First-principles data

OsAs₂ (101)/Si (100) heterojunction by r²SCAN+rVV10 with HSE06 band edges → valence band discontinuity ΔEv (positive if higher in OsAs₂) -0.0454 eV, conduction band discontinuity ΔEc (positive if higher in OsAs₂) 0.0930 eV
film of TiN (100) on RuAs₂ (101) by r²SCAN+rVV10 with HSE06 band edges (remark: this method failed a lab check: a barrier's change between two metals on one substrate) → n-type barrier height 0.113 eV, p-type barrier height 0.885 eV
RuSb₂ (110)/WSe₂ (0001) stack, coincidence cell 2 by r²SCAN+rVV10 → work of separation 0.371 J/m^2, shortest nearest-neighbour distance across the interface 3.36 angstrom, interface dipole potential step ΔV -0.0237 eV
film of NiAl (111) on RbLuO₂ (0001) by r²SCAN+rVV10 with HSE06 band edges (remark: this method failed a lab check: a barrier's change between two metals on one substrate) → n-type barrier height 4.42 eV, p-type barrier height 0.751 eV
MgNi₂O₃ (space group Immm) by r²SCAN+rVV10 → maximum local moment m_max 1.59 μ_B, magnetisation μ0M 0.00 T, energy by which FM order is favored over the best competing order -124 meV per magnetic atom
WSi₂ (101)/Pb₂OClF (001) stack, coincidence cell 4 by r²SCAN+rVV10 → shortest nearest-neighbour distance across the interface 1.68 angstrom, interface dipole potential step ΔV 0.620 eV
film of Ca (110) on LiBr (110), coincidence cell 3 by r²SCAN+rVV10 with HSE06 band edges (remark: this method failed a lab check: a barrier's change between two metals on one substrate) → n-type barrier height 1.46 eV, p-type barrier height 4.67 eV
GaSe (0001) (P6₃/mmc)/Sb₂TeSe₂ (0001) stack by r²SCAN+rVV10 → work of separation 0.236 J/m^2, shortest nearest-neighbour distance across the interface 3.67 angstrom